| formula | symmetry | case | method | result |
|---|---|---|---|---|
| Ga5AlP5As | P3m1 | N substituting for P (site 1 of 5), 1 in 15 | DFT (r2SCAN) | a-axis length 3.833 Å; c-axis lattice parameter 18.96 Å; average of the 4 shortest interatomic distances from the doping site 2.047 Å; volume change per atom -2.895 % |
| ferroelectric LiTaO3 | R3c | Co substituting for Li, 1 in 8 | DFT (r2SCAN) | a-axis length 5.133 Å; c-axis lattice parameter 13.85 Å; average of the 6 shortest interatomic distances from the doping site 2.156 Å; volume change per atom 0.239 % |
| Y2Ge2Bi | P4/mbm | substitutional tin impurity at the bismuth site (Sn_Bi), 1/6 substitution | DFT (r2SCAN) | a-axis length 7.648 Å; c-axis lattice parameter 4.119 Å; average of the 4 shortest interatomic distances from the doping site 2.972 Å; volume change per atom -0.646 % |
| InSbSe4 | P2/m | S substituting for Se (next to 2 In, 1 Sb and 1 Se), 1 in 16 | rVV10 | a-axis length 5.494 Å; b-axis length 4.016 Å; c-axis lattice parameter 7.050 Å; average of the 4 shortest interatomic distances from the doping site 2.806 Å; volume change per atom -1.096 % |